Simulation summary

Pt_3 cluster adsorbed on Cu(111), lowest-energy isomer identified, without surface reaction; r²SCAN+rVV10 (remark: this method missed its lab check); energy released per atom when isolated adatoms aggregate into the cluster (positive if exothermic) 0.47 eV; energy to remove one atom from the cluster as an isolated adatom 0.90 eV; formation energy per atom relative to the bulk metal 0.91 eV; average binding energy per atom of the supported cluster, free-atom reference (positive = bound) 5.20 eV
amorphous In-Ga-Zn oxide (In:Ga:Zn = 1:1:4), O atom (neighbours Zn at 1.96 Å (which has 4 O), Zn at 1.98 Å (4 O), Zn at 2.02 Å (4 O), Zn at 2.07 Å (5 O)), defect-free, quenched sample 4, 1 eV broadening, energy scale calibrated to ZnO's measured peak; LAK with a full core hole on r²SCAN geometries (remark: not checked against measurements; a learned potential made the glass); O K-edge XANES peak height (absolute cross section, peak 1 of 3) 1.02 Mb; O K-edge XAS peak cross-section (peak 2 of 3) 0.78 Mb; peak absorption cross section σ$_{peak}$ at the oxygen K edge (3rd peak out of 3) 0.37 Mb
zincblende BP, O dopant on a P site (O$_{P}$), charge 0, 1 unpaired e⁻, defect conc. 1E20/cm³; PBEsol (partly with r²SCAN force constants) + T-matrix and Boltzmann transport (remark: the same calculation in r2SCAN missed its lab check; leaves out scattering by the defect's spin or reorientation; from a small supercell, whose images affect the defect strongly); average defect scattering rate of 1.5 THz phonons from mass contrast alone 0.0087 ns⁻¹; average defect scattering rate of 2 THz phonons from mass contrast alone 0.028 ns⁻¹; average defect scattering rate of 3 THz phonons from mass contrast alone 0.14 ns⁻¹; average defect scattering rate of 4 THz phonons from mass contrast alone 0.47 ns⁻¹; average defect scattering rate of 6 THz phonons from mass contrast alone 3.1 ns⁻¹; average defect scattering rate of 8 THz phonons from mass contrast alone 14 ns⁻¹
N_i (intralayer) in free-standing monolayer 2H-MoSe$_2$; rev-vdW-DF2 (remark: the same atoms are lower as another defect; not checked against measurements); formation energy of the neutral defect relative to gas-phase N$_2$ 2.72 eV
the gas-phase dissociative ionization e⁻ + Co(OH)2 → Co(OH)⁺ + OH + 2 e⁻; B2GP-PLYP-D3(BJ)//ωB97X-D3(BJ) (remark: not checked against measurements); E$_{th}$ (thermochemical, 0 K) 12.32 eV
gas-phase reaction Al(CH3)2F → Al(CH2)F + CH4; transition-state theory on r²SCAN-D4//PBE0-D3(BJ) with Lindemann falloff (remark: the same calculation in ωB97M-V missed its lab check on main-group rates); log10 k (s⁻¹) at 300 °C in 100 Pa N$_2$ -16.5
uncoated Cu$_2$O(111) substrate, ordered monolayer of the amine C6H7N (R-NH2 → RNH2*, R = phenyl); rev-vdW-DF2 (remark: not checked against measurements; a non-stoichiometric surface may be more stable; a small difference, which magnifies errors; at one density or more, not every molecule is bonded to the surface; at one density or more, includes a rearrangement of the surface); ΔE$_{rxn}$ per additional molecule for a coverage change from 3.23 to 4.84 nm⁻² (exothermic if negative) -0.6 eV
gas-phase ion-pair formation e⁻ + tmeda → CH2NMe2⁺ + CH2NMe2⁻ + e⁻, parent molecule: tetramethylethylenediamine; PBE0-D3(BJ)//ωB97X-D3(BJ) (remark: not checked against measurements); E$_{th}$ (thermochemical, 0 K) 8.90 eV
clean a-InGaZnO$_4$ slab, surface In atom (bonded to 4 O, and to F of the adsorbate; 1.2 Å below the adsorbate-free surface's top heavy atom) beside reacted ClF3 (split into ClF2 (on In and O) and F (on Zn)), areal coverage of 0.86 per square nanometer; HSE06 ΔSCF on r²SCAN+rVV10 geometries (remark: its lab check passed, but had no case like this; one small patch, and a learned potential made the glass; its calibration, in a metal, may not carry over; other products may be lower); binding energy E$_b$ of the indium 3d5/2 level with respect to the vacuum level of the surface without adsorbates (calibrated to one measured line) 451.29 eV
bare monoclinic ZrO2(-111), N atom (bonded to 2 C and Hf, and to Zr of the surface; one of 2 alike) of intact adsorbed Hf(NMe2)4, coverage 0.75 per nm²; PBEsol ΔSCF on r²SCAN+rVV10 geometries (remark: not checked against measurements); N 1s core-electron binding energy shift (ΔCEBE) relative to N coordinated by 2 C and one Hf in the free TDMAH molecule -0.29 eV
gaseous RuI2(CO)⁺, doublet, cation of: carbonyldiiodoruthenium; ωB97X-D3(BJ) (remark: a ground state's spin is unsure); net Hirshfeld charge on the Ru atom 0.52 e; net charge on each I atom from Hirshfeld population analysis 0.18 e; Hirshfeld charge of the carbonyl ligand 0.11 e; unpaired spin population on ruthenium from Hirshfeld analysis 0.70; Hirshfeld N$_α$ − N$_β$ for each I atom 0.16; Hirshfeld spin on the bound CO -0.02
SiHBr$_2$ adsorbed on the Mo(110) surface; r²SCAN+rVV10//rev-vdW-DF2 (remark: the same calculation in rev-vdW-DF2 missed its lab check; some starts fell apart, so it may be short-lived); energy of formation from HBr(g), SiH$_4$(g) and H$_2$(g) -3.87 eV
w-Al$_{0.67}$Sc$_{0.33}$N:Ga with Ga at 50% of cation sites, unstressed, one Ga$_{24}$Sc$_{16}$Al$_8$N$_{48}$ SQS, uniform polarity inversion across the flat-layer hexagonal state; r²SCAN+rVV10 (remark: this method missed its lab check; real films switch at far lower fields); homogeneous-switching coercive field from the path's steepest slope, forward 18.9 MV/cm; intrinsic coercive field for backward switching, from the steepest slope of the energy path 19.0 MV/cm
β-Ga2O3 in C2/m, C on O's site next to interstitial H, charge +1, on the O site with 3 Ga at 1.84 to 1.94 Å, atom: C with 1 O at 1.61 Å and 3 Ga at 1.93 to 1.98 Å, part of the defect; HSE06 ΔSCF on r²SCAN geometries (remark: such values missed their lab check); C 1s binding energy minus that of interstitial carbon in charge state +4 -8.32 eV
amorphous HfO2 with 6.7 OH per nm², reaction O-[C5H13O2Si]* + MoO2Cl2 → O-MoO2Cl* + [C5H13O2Si]Cl* at a full inhibitor layer of trimethoxy(propyl)silane (bound by Si(nPr)(OMe)3 + H* → SiC5H13O2* + CH4O; 2.5 per nm²), less one molecule per cell,, 1.19 nm² cell; rev-vdW-DF2//r²SCAN+rVV10 (remark: not checked against measurements; one patch of a glass that a learned potential made); saddle-point energy relative to the isolated reactants 0.16 eV; E$_{TS}$ − E$_{IS}$, with the adsorbed state as initial state (IS) 1.43 eV; energy of the adsorbed products relative to the separated reactants -0.66 eV
isolated slab with 6 metal-atom layers built from bulk P42/nmc HfO$_2$ in the (101) orientation, indexed on a 3.6 × 3.6 × 5.2 Å cell, bare, doped with 1 Ta for Hf and 1 N for O per 45 Å² cell, dopants in the second cation layer; r²SCAN+rVV10 (remark: not checked against measurements; includes the doped film's leaving its phase; the k-mesh can miss a band edge); dopant-side surface ionization potential 4.65 eV; VBM depth below the far-side vacuum level 7.25 eV; electron affinity of the surface near the dopants 2.46 eV; electron affinity (E$_{vac}$ − E$_C$), far face 5.06 eV; calculated energy gap (counting any surface states) 2.19 eV
gaseous RuO3, 10 Pa in 100 Pa N$_2$; unimolecular rate theory on PBE0-D3(BJ) (remark: the same calculation in ωB97M-V missed its lab check on main-group rates; the fastest channel needs a change of spin, so may be far slower); common logarithm of the upper bound to the total one-step unimolecular thermal decomposition rate in s⁻¹ at 100 °C -39.8; common logarithm of the upper bound to the total one-step unimolecular thermal decomposition rate in s⁻¹ at 200 °C -28.8; common logarithm of the upper bound to the total one-step unimolecular thermal decomposition rate in s⁻¹ at 300 °C -21.7; common logarithm of the upper bound to the total one-step unimolecular thermal decomposition rate in s⁻¹ at 400 °C -16.8
alpha-quartz SiO$_2$, F–vacancy complex (F$_{O}$–V$_{Si}$), charge -2, spin 1/2, about C1 symmetry, nucleus: Si with 4 O at 1.61 to 1.62 Å, 4.23 Å from the atom with the most spin; DFT-HSE06 (remark: HSE06, which gave the structure, may spread the hole too far; the isotropic part lacks core polarization); ²⁹Si A-tensor principal component of least magnitude -3.23 MHz; middle principal silicon-29 HFC value by magnitude -3.28 MHz; largest-magnitude principal value of the ²⁹Si hyperfine tensor -4.83 MHz
fragmentation of the adsorbed Ru(TMM)(CO) complex into surface-bound Ru(CO) and TMM species on the ruthenium (0001) surface, tmm: trimethylenemethane; RPBE//rev-vdW-DF2 (remark: this method puts whole depositions too far uphill); energy change of the surface reaction, each species adsorbed on its own -0.07 eV
isolated system of one neutral beryllium atom and one neutral rubidium atom, lowest of the calculated electronic states; scalar-relativistic r²SCAN; energy gap between the two lowest electronic configurations found at 1.5 Å 0.41 eV; energy gap between the two lowest electronic configurations found at 1.6 Å 0.36 eV; energy gap between the two lowest electronic configurations found at 1.8 Å 0.08 eV; energy gap between the two lowest electronic configurations found at 2 Å 0.33 eV; energy gap between the two lowest electronic configurations found at 2.2 Å 0.66 eV; energy gap between the two lowest electronic configurations found at 2.4 Å 0.35 eV
amorphous In-Ga-Zn oxide (In:Ga:Zn = 1:1:2), O atom (bonded to 1 In and 3 Zn at 2.01 to 2.11 Å), defect-free, quenched sample 4; DFT-r2SCAN (remark: such values missed their lab check; a learned potential made the glass); ¹⁷O C_Q -3.26 MHz; asymmetry parameter η of the electric field gradient tensor 0.42
appearance of Li⁺ from gas-phase LiH under electron impact (co-products: H + 2 e⁻); CCSD(T)//ωB97X-D3(BJ) (remark: not checked against measurements); E$_{th}$ (thermochemical, 0 K) 7.77 eV
wurtzite AlN in P63mc, Li on Al's site, charge -2, atom: N with 3 Al at 1.81 to 1.82 Å and 1 Li at 2.02 Å, 2.0 Å from the defect; DFT-r2SCAN; ground-state partial charge on nitrogen from Bader analysis -2.35 e; change in N Bader charge relative to the perfect crystal 0.05 e
gaseous MnCl(CO), name: carbonylchloromanganese; ωB97M-V//ωB97X-D3(BJ) (remark: not checked against measurements; spin-contaminated; the ion may have a lower form); adiabatic electron affinity EA_ad 1.09 eV; VDE of the anion 1.43 eV
Zr-doped rutile TiO$_2$ (1 Zr replacing Ti in 8 formula units), single-domain (101) thin film with in-plane lattice fixed to that of RuO$_2$, P$\bar{1}$ structure, axes as in undistorted rutile, 0 K, constant-strain conditions; DFT-PBEsol (remark: the same calculation in r2SCAN+rVV10 missed its lab check; a very soft mode makes the permittivity uncertain normal to the film; functionals disagree on whether it's polar; for one orientation of the dopants; undoped rutile TiO2 comes out much too soft); average static dielectric constant 268; out-of-plane ε(0) 510; static dielectric constant ε$_0$ in the a direction 251; static dielectric constant along b 148; static dielectric constant along c 404
gaseous CH3NHC(CH3)NCH2; ωB97M-V//ωB97X-D3(BJ) (remark: not checked against measurements); adiabatic electron affinity EA_ad 0.06 eV
reaction Mo(N(CH3)2)2* → Mo(N(CH3)2)* + N(CH3)2* on Si-terminated hexagonal MoSi2(10-11); rev-vdW-DF2 (remark: this method puts whole depositions too far uphill); energy change of the surface reaction, each species adsorbed on its own -0.24 eV
an isolated pair of neutral O and Pd atoms, lowest electronic state found, relative to the separate atoms; scalar-relativistic Hartree-Fock (remark: not checked against measurements); E$_{int}$ at R = 0.5 Å 741.4 eV; E$_{int}$ at R = 0.6 Å 399.1 eV; E$_{int}$ at R = 0.7 Å 219.9 eV; E$_{int}$ at R = 0.8 Å 126.5 eV; E$_{int}$ at R = 0.9 Å 75.52 eV; E$_{int}$ at R = 1 Å 45.58 eV
In in I4/mmm, body-centred tetragonal structure, in tension along [110], other stresses relaxed; DFT-r2SCAN (remark: in r2SCAN the structure is unstable, or nearly so, even before it's strained); lateral strain ε$_{lat}$ normal to the plane containing the load axis and [001] at 1% longitudinal tensile strain -0.1 %; lateral strain ε$_{lat}$ normal to the plane containing the load axis and [001] at 1.75% longitudinal tensile strain 0.0 %; lateral strain ε$_{lat}$ normal to the plane containing the load axis and [001] at 2.1% longitudinal tensile strain 0.0 %; lateral strain ε$_{lat}$ normal to the plane containing the load axis and [001] at 2.5% longitudinal tensile strain 0.1 %
sapphire (Al$_2$O$_3$), vacancy–H complex (V$_{Al}$–H$_{i}$), charge -2, C1 symmetry, local vibrational mode: the 2nd highest of 3, a bend or wag of H across its bond to O; DFT-r2SCAN; proportion of the vibrational mode's kinetic energy localised on the hydrogen of the defect 0.86; squared amplitude of the normalised mass-weighted eigenvector on one O atom at a distance of 0.99 Å from the defect H 0.08; polar angle θ of the displacement relative to c (defect H) 41 degrees
rutile TiO2 with 2 La for Ti and 1 O vacancy in 8 formula units, lowest arrangement found, (001) film at 0% biaxial strain, space group P1, the ideal rutile cell's axes a ≤ b; DFT-PBEsol (remark: the same calculation in PBEsol on the r2SCAN+rVV10 structure missed its lab check; the rutile cell is partly reconstructed); electronic contribution to the permittivity along a 4.95; clamped-ion permittivity along the b axis 5.03; ε$_∞$ (E ∥ c) 5.47
gas-phase dissociation MoO2Cl2(NHMe2) → MoOCl2(NHMe2) + O; B2GP-PLYP-D3(BJ)//ωB97X-D3(BJ) (remark: not checked against measurements; a ground state's spin is unsure); D_0 5.99 eV